crystal; space group; theory; remark; result
Cu2CdSiTe3S; Cm, monoclinic; DFT-PBEsol; doubtful; CBM effective mass 0.08 mₑ
Pb6Se4S; C2, monoclinic; DFT-HSE06; -; cell volume per atom 30 Å³ per atom